crystal, symmetry, method, volume [Å³ per atom]
Cs2Sb2STe2Se, P1, DFT-r2SCAN, 43